Simulation summary

ordered Ga0.2Al0.8As (Cm) by PET-MAD-S 1.6+D3(BJ) (machine-learned potential) -> shear modulus (Hill average) 40.09 GPa, Young's modulus (Hill average) 100.9 GPa, Poisson's ratio (Hill average) 0.258, Vickers hardness (empirical estimate) 6.054 GPa, longitudinal speed of sound in a polycrystal 5.500 km/s, transverse speed of sound in a polycrystal 3.140 km/s